purple plague (Al₂Au) (space group Fm3̄m), (111) surface, 17.3 Å thin film by DFT-PBEsol => E_vac − E_F 4.44 eV
(111)-oriented L12 PtNi₃ surface (space group Pm3̄m), 6.3 Å thin film by DFT (LDA) => E_vac − E_F 5.32 eV
Ta2O5, (010) film, about 13 Å thick, with S for the outermost O by DFT-PBE => E_vac − E_F 4.22 eV
(110)-oriented B2 CoAl surface, 12.0 Å thin film by vdW-DF-cx => E_vac − E_F 5.01 eV
Sb2 Se3, Vac_Sb× defect (6-fold site) in a sheet, simulation box of 30 atoms by DFT-r2SCAN => E_vac − E_F 5.41 eV
(112̄0)-oriented Pt1 Ru1 surface (space group P6̄m2), 9.6 Å thin film by DFT-r2SCAN => E_vac − E_F 4.91 eV
(010)-oriented Ir1 Si1 Ta1 surface (space group Pnma), 5.7 Å thin film by optB88-vdW => E_vac − E_F 5.03 eV
(001)-oriented N1 Ti1 surface, 6.3 Å thin film by DFT-PBEsol => E_vac − E_F 2.95 eV [measured: N1 Ti1 (Fm-3m): work function = 4.6 eV]